Q: What does DFT-r2SCAN give for Ag9Cu [Pmmm] (remark: doubtful: the k-mesh, or the interpolation on it, may be too coarse)?
A: The electronic DOS in a window of about ±0.2 eV centered on the Fermi energy is 0.243 states/eV per atom.

Task: estimate the MS1 result for Sn4B2TeSe [P-6m2].
Answer: electronic DOS in a window of about ±0.2 eV centered on the Fermi energy 0.319 states/eV per atom

Q: What does DFT-r2SCAN give for Hf5Ti2N3 [R-3m]?
A: The electronic DOS in a window of about ±0.2 eV centered on the Fermi energy is 0.596 states/eV per atom.

Q: What does vdW-DF-cx give for SrRhIrGe2 [I-4m2]?
A: The electronic DOS in a window of about ±0.2 eV centered on the Fermi energy is 0.283 states/eV per atom.

Q: What does optPBE-vdW give for NbV4Co [F-43m]?
A: The electronic DOS in a window of about ±0.2 eV centered on the Fermi energy is 1.300 states/eV per atom, the near-EF spin polarization is 4.40 % and the maximum local spin moment is 1.271 Bohr magnetons.

Task: estimate the DFT-r2SCAN result for SrRu2Ge2 [I4/mmm].
Answer: electronic DOS in a window of about ±0.2 eV centered on the Fermi energy 0.394 states/eV per atom

Task: estimate the rev-vdW-DF2 result for rock-salt LuBi [Fm-3m] (uniaxial strain ε = -0.5% along [001]).
Answer: electronic DOS in a window of about ±0.2 eV centered on the Fermi energy 0.149 states/eV per atom, strain energy 0.312 meV per atom and uniaxial tensile stress (negative in compression) -0.705 GPa

Q: What does DFT (LDA) give for Y2Co4In3 [P-3m1]?
A: The electronic DOS in a window of about ±0.2 eV centered on the Fermi energy is 0.590 states/eV per atom, the near-EF spin polarization is 8.94 % and the maximum local spin moment is 1.076 Bohr magnetons.

Q: What does rev-vdW-DF2 give for Lu3ScGe4 [Cm] (-2% isotropic strain within the (010) plane) (remark: doubtful: the average over energy may be far from the value at the Fermi level itself, and can even change the other way)?
A: The electronic DOS in a window of about ±0.2 eV centered on the Fermi energy is 0.473 states/eV per atom.

Q: What does SG4 give for RhZn7 [Fm-3m] (remark: doubtful)?
A: The electronic DOS in a window of about ±0.2 eV centered on the Fermi energy is 0.323 states/eV per atom.

Q: What does DFT-HSE06 give for Fe7Ni [I4/mmm]?
A: The electronic DOS in a window of about ±0.2 eV centered on the Fermi energy is 0.299 states/eV per atom, the near-EF spin polarization is -26.99 % and the maximum local spin moment is 3.038 Bohr magnetons.

Task: estimate the LAK result for Si5GeC4 [Imm2].
Answer: electronic DOS in a window of about ±0.2 eV centered on the Fermi energy 0.067 states/eV per atom